DFT results

CrTaO4 (I41md) by r2SCAN+U, with HSE06's ε∞ => max. Gamma-point phonon frequency (incl. LO/TO splitting) 858 cm⁻¹, static birefringence 1.02
Gd2 O6 W1 (P2_12_12_1, no. 19) by r2SCAN+U, with HSE06's ε∞ => max. Gamma-point phonon frequency (incl. LO/TO splitting) 839 cm⁻¹, static birefringence 0.363
Zn2Fe3CrO8 (R-3m) by r2SCAN+U, with HSE06's ε∞ => max. Gamma-point phonon frequency (incl. LO/TO splitting) 670 cm⁻¹, static birefringence 0.312
Lu1 O4 W1 (P2/c, no. 13) by r2SCAN+U, with HSE06's ε∞ => max. Gamma-point phonon frequency (incl. LO/TO splitting) 828 cm⁻¹, greatest of the three principal refractive indices 2.20
Li5MnF8 (Cmmm) by r2SCAN+U, with HSE06's ε∞ => max. Gamma-point phonon frequency (incl. LO/TO splitting) 685 cm⁻¹, static birefringence 1.21
Ca1 Fe1 La1 Mo1 O6 (Pc, no. 7) by r2SCAN+U, with HSE06's ε∞ => max. Gamma-point phonon frequency (incl. LO/TO splitting) 710 cm⁻¹, greatest of the three principal refractive indices 2.67
Bi2FeGaO6 (R3) by r2SCAN+U, with HSE06's ε∞ => max. Gamma-point phonon frequency (incl. LO/TO splitting) 675 cm⁻¹
Ca1 O8 V3 (P2_1/m, no. 11) by r2SCAN+U, with HSE06's ε∞ => max. Gamma-point phonon frequency (incl. LO/TO splitting) 989 cm⁻¹, polar coupling factor 1/ε(∞) − 1/ε(0) 0.187
double perovskite NiMnSc2O6 by r2SCAN+U, with HSE06's ε∞ => max. Gamma-point phonon frequency (incl. LO/TO splitting) 761 cm⁻¹, greatest of the three principal refractive indices 2.38
Cr1 O5 P1 (P4/n, no. 85) by r2SCAN+rVV10, with HSE06's ε∞ => max. Gamma-point phonon frequency (incl. LO/TO splitting) 1216 cm⁻¹
Mn5V4O12 (C2/c) by r2SCAN+U, with HSE06's ε∞ => max. Gamma-point phonon frequency (incl. LO/TO splitting) 715 cm⁻¹, static birefringence 0.439
Gd3AlS6 (Cmc21) by r2SCAN, with HSE06's ε∞ => max. Gamma-point phonon frequency (incl. LO/TO splitting) 479 cm⁻¹